DFT results

hybrid DFT (HSE06) gives BeSiN2 (Pca21) a calculated bandgap energy of 6.77 eV.

HSE06+D3 gives Na2CdSiSe4 (C2) a calculated minimum direct band gap of 3.07 eV and a volumetric mass density of 4.31 g/cm³.

DFT (r2SCAN) predicts that InV3O9 (C2/c) has a compression modulus of 33 GPa.

DFT (r2SCAN) gives ZnTa27WSi8N40 (R3m) a volume per atom of 10.8 Å³/atom.